{"compound": "PdTaNbS6", "space_group": "Cm", "system": "sheet, 1 layer", "method": "PBE+D3(BJ)", "electron work function [eV]": 5.53}
{"compound": "MoGaSi", "space_group": "P3212", "system": "(0001) surface, 6.6 Å film", "method": "GGA-PBE", "electron work function [eV]": 4.15}